DFT results

Rh2WO6 (space group P312) / r²SCAN+U / shear modulus: 104 GPa / Young's modulus: 271 GPa
LuCuO2 (space group P6_3/mmc) / TASK / computed band gap: 3.36 eV
Ru2ZrSn (space group Fm-3m), temperature: 300 / Boltzmann equation in PET-MAD, on a structure that the potential relaxed and DFT didn't / mean width of the phonons, as a share of their frequency, at 300 K by the Boltzmann equation in a learned potential: 0.19 % / share of the lattice thermal conductivity that is tunnelling between modes at 300 K by the Boltzmann equation in a learned potential: 0.51 % / share of the heat-carrying phonons' scattering that is by four-phonon collisions at 300 K by the Boltzmann equation in a learned potential: 7.7 % / free path beyond which half of the heat is carried at 300 K by the Boltzmann equation in a learned potential: 47.2 nm
Gd2Y2O4TeF2 (space group I4/mmm) / HSE06 / computed band gap: 2.03 eV